Calculated properties

| compound | theory | remark | thermochemical threshold at 0 K [eV] |
|---|---|---|---|
| gas-phase dissociative electron attachment e⁻ + Ir(C5Me5)(C2H4)2 → Ir(C2H4)2 + C5Me5⁻ | PBE0-D3(BJ)//ωB97X-D3(BJ) | not checked against measurements | 2.63 |
| the gas-phase dissociative electron attachment e⁻ + SiFClBrI → SiClBrI⁻ + F | B2GP-PLYP-D3(BJ)//ωB97X-D3(BJ) | not checked against measurements | 3.25 |
| gas-phase dissociative electron attachment e⁻ + ZnEt(NCO) → Zn(NCO) + C2H5⁻ | B2GP-PLYP-D3(BJ)//ωB97X-D3(BJ) | not checked against measurements | 3.35 |
| the gas-phase dissociative electron attachment e⁻ + MoOS2 → MoS2⁻ + O | CCSD(T)//ωB97X-D3(BJ) | not checked against measurements; a large triples correction | 3.42 |
| gas-phase dissociative electron attachment e⁻ + SiMe2Cl → SiMe2⁻ + Cl | r²SCAN-D4//ωB97X-D3(BJ) | not checked against measurements | 3.45 |
| the gas-phase dissociative ionization e⁻ + TaCl4(O2CH) → TaCl3(O2CH) + Cl⁺ + 2 e⁻ | r²SCAN-D4//ωB97X-D3(BJ) | not checked against measurements | 17.04 |
| fragmentation of an isolated FeCl2(CO)4 molecule into FeCl2(CO)3⁻ and CO upon electron attachment | ωB97M-V//ωB97X-D3(BJ) | not checked against measurements | -1.93 |
| the gas-phase dissociative electron attachment e⁻ + SiH2(OMe)2 → SiH(OMe)2 + H⁻ | CCSD(T)//ωB97X-D3(BJ) | not checked against measurements | 3.34 |